Simulation summary

Within r²SCAN+rVV10, C6H4CdN4S2 in P21/m, No. 11 is found to have a shear elastic modulus of 6.0 GPa, a Young's modulus of 15.4 GPa, a Poisson's ratio of 0.29, a crystallographic density D_x of 2.23 g cm⁻³, a bulk modulus of 11.7 GPa and a universal elastic anisotropy (A_U) of 5.0.